## CdZn3Sb8O16 [P222]
r²SCAN results
average volume per atom: 16 Å3/atom

## Ag2MnTeO6 [P-31c]
r²SCAN results
average volume per atom: 13 Å3/atom

## Ni2Be3Si [P3m1]
r²SCAN results
average volume per atom: 9 Å3/atom

## Ba11InSb3As6 [Iba2]
r²SCAN results
average volume per atom: 37 Å3/atom